DFT results

With vdW-DF-cx, we obtain for Na4Ca2LaN2 (space group P-3m1, #164) a calculated bandgap of 0.00 eV. With r2SCAN, we obtain for LiScTi2O6 (space group R3) a volume of 10.5 Å³/atom. Calculations on Ti2Pt9Sn (space group P4/mmm, #123) with PBEsol yield a net magnetization of 0.00 μ_B/atom. With PBEsol, we obtain for CaCo2As2 (space group I4/mmm, #139) an average phonon-limited current spin polarization of -6 %, a max. current spin polarization P_max over all directions (e–ph scattering only) of 12 %, a magnitude of the mean phonon-limited current spin polarization of 6 % and a phonon-limited resistivity along the most conductive direction at 300 K of 17.04 uOhm cm. Calculations on KCo4Te4 (space group Amm2, #38) with r2SCAN yield a ΔH_f of -0.22 eV atom⁻¹. With PBEsol, we obtain for the (221) surface of AcIn3 (space group Pm-3m) a surface energy per unit area of 0.71 J m-2. With r²SCAN+rVV10, we obtain for the (114) surface of Ag2CuAsSe4 (space group I-4, #82) a surface energy per unit area of 0.45 J m-2. Calculations on grossular garnet Ca3Al2Si3O12 with r2SCAN yield a pressure derivative of the average refractive index (dn/dP) of 0.41 10⁻³ per GPa, a highest photoelastic stress coefficient of 1.58 per TPa, a highest AO figure of merit for longitudinal acoustic waves of 0.06 10⁻¹⁵ s³/kg and a maximum Brillouin figure of merit n⁷p²/(ρv) of 8.6 10⁻⁹ m² s/kg.